| Compound | Symmetry | Functional | Real part of the dielectric function at 633 nm | Imaginary dielectric function ε2(633 nm) |
|---|---|---|---|---|
| InZr3N | C2/m | r²SCAN | 4.0 | 23 |
| Zr4MgC3 | R-3m | r²SCAN | 5.8 | 17 |
| Ga5Pd2Sr | Immm | r²SCAN | -13 | 24 |
| Cu4Mg3Ca2 | C2/m | r²SCAN | -17 | 10 |
| NbFe4Ag | F-43m | r²SCAN | -0.56 | 26 |
| Pt5Ba2Si4 | C2/m | r²SCAN | 3.2 | 14 |
| MgPdAs | P4/nmm | r²SCAN | 0.76 | 3.6 |
| Ga3AgPt12 | P4/mmm | r²SCAN | -2.9 | 34 |